Computed values

monoclinic Fe2Ni3Mg6O12 (space group No. 12)
functional: r²SCAN+U
atomic volume: 10 Å^3/atom

monoclinic TeS2 (space group No. 5)
functional: r²SCAN+D4
B_0: 17 GPa

monoclinic Fe4SrSi2P2 (space group No. 12)
functional: r²SCAN
remark: the magnetic order is undecided
magnetic moment: 0.0 μ_B/atom

cubic Cr (space group No. 229)
functional: r²SCAN
B_0: 108 GPa
experiment: bulk modulus = 160.1 GPa (293 K)

trigonal Ta2BeO6 (space group No. 150)
functional: r²SCAN
ρ: 7.98 g/cm3
energy above the lowest-energy combination of other phases: 77 meV/atom
cohesive energy per atom: 7.07 eV atom⁻¹

BiMoO3 (space group Fd-3m)
functional: r²SCAN+rVV10
atomic volume: 14 Å^3/atom

orthorhombic RePaN3 (space group No. 62)
functional: r²SCAN
elastic shear modulus: 100 GPa
Young's modulus of elasticity: 268 GPa

rhombohedral MgGeBi2 (space group No. 166)
functional: r²SCAN+rVV10
ρ: 7.94 g/cm3
energy above the lowest-energy combination of other phases: 245 meV/atom
cohesive energy per atom: 2.63 eV atom⁻¹
density of states at the Fermi energy: 0.52 per eV per atom

rhombohedral Fe6MoTi2 (space group No. 166)
functional: PBEsol
E_form: -0.2 eV atom⁻¹

tetragonal MoZn2YO6 (space group No. 142)
functional: r²SCAN
remark: the magnetic order is undecided
magnetic moment: 0.0 μ_B/atom

tetragonal Al16CoFe3Nb3Sc (space group No. 99), double counting: fixed, bands: pbesol, kelvin: 600
functional: PBEsol+DMFT at 600 K with a fixed double counting, paramagnetic
gap in the paramagnetic DMFT spectral function: 0.0 eV
effective mass enhancement from dynamical mean-field theory: 2.09
Sommerfeld constant per formula unit calculated within DMFT: 93.4 mJ/(mol K²)
largest PM-state long-lived site magnetic moment along one axis calculated with DMFT: 1.24 Bohr magnetons
largest unscreened (instantaneous) local moment along one axis within DMFT: 1.95 Bohr magnetons

tetragonal MoTa4C4 (space group No. 129)
functional: r²SCAN
calculated bandgap energy: 0.0 eV

tetragonal Al3Ni2 (space group No. 116)
functional: r²SCAN
E_form: -0.4 eV atom⁻¹
experiment: Al3Ni2 (δ, P-3m1): formation enthalpy = -0.5858 eV/atom

hexagonal CoTaAs2(10-12) slab (space group No. 194), NM calculation
functional: r²SCAN
surface formation energy: 1.6 J/m2

monoclinic V3NbS8 (space group No. 8)
functional: r²SCAN
magnetic moment: 0.3 μ_B/atom

triclinic AuAgO2H2 (space group No. 1)
functional: r²SCAN+rVV10
ρ: 8.15 g/cm3
energy above the lowest-energy combination of other phases: 36 meV/atom
cohesive energy per atom: 3.48 eV atom⁻¹
density of states at the Fermi energy: 0.05 per eV per atom

tetragonal CuLaSrN2 (space group No. 107)
functional: r²SCAN
atomic volume: 18 Å^3/atom

MgZrFe4 (space group F-43m)
functional: PBEsol
maximum magnetic moment on an individual atom: 1.56 Bohr magnetons
μ_0M_s: 0.81 T
Fermi-level spin polarization magnitude: 27 %
ferromagnetic stabilization energy relative to the lowest competing magnetic order: 67 meV per magnetic atom

orthorhombic Ga5NiSr2Si (space group No. 40)
functional: r²SCAN
ρ: 5.44 g/cm3
energy above the lowest-energy combination of other phases: 55 meV/atom
cohesive energy per atom: 3.50 eV atom⁻¹
density of states at the Fermi energy: 0.37 per eV per atom

monoclinic ZrGa3O6 (space group No. 14)
functional: r²SCAN
calculated bandgap energy: 2.8 eV

triclinic In2Ir3NiCo (space group No. 2)
functional: r²SCAN
remark: the magnetic order is undecided
magnetic moment: 0.0 μ_B/atom

hexagonal Be2Sc2C2S(10-10) slab (space group No. 194)
functional: r²SCAN
IP: 4.2 eV

monoclinic VSCl (space group No. 12)
functional: r²SCAN+rVV10
elastic shear modulus: 22 GPa
Young's modulus of elasticity: 55 GPa

hexagonal Fe11ZnBiO19 (space group No. 186), transition: Curie
functional: HSE06 fit to orders
mean-field estimate of the Curie point from J_ij fitted to HSE06 spin-configuration energies: 782 K
Curie-Weiss temperature from HSE06 energy mapping: -675 K
magnon bandwidth from HSE06 energy mapping: 139 meV
magnon stiffness by total-energy mapping with HSE06: 99 meV Å²